glassy InGaZnO4, O atom (bonded to 1 In, 2 Ga and 1 Zn at 1.91 to 2.33 Å), defect-free, quenched sample 1
functional: LAK on r²SCAN geometries
remark: such values missed their lab check; a learned potential made the glass
¹⁷O quadrupole coupling C_Q (eQV_zz/h): -2.95 MHz